Simulation summary

## wurtzite CdTe, -1.6% (10-10) biaxial strain
DFT-PBEsol results
mean electron mass: 0.06 m_e
lab value: unstrained CdTe (zincblende, F-43m): electron mass = 0.11 m_e (300 K)